DFT results

* a shorted capacitor of wurtzite Al0.67Sc0.33N (0001) between Al(111) electrodes, 8 cation planes thick, ordered alloy with zigzag chains of the rarer cation, fcc Al strained to fit the film, abrupt single-domain model, polarized from bottom to top, with one N moved from the film's outermost layer into the electrode at the top interface, one per 55 Å², neutral cell: PBEsol on r2SCAN+rVV10 geometries (remark: not checked against measurements; an electrode reconstructed) energy to move that N into the electrode 2.38 eV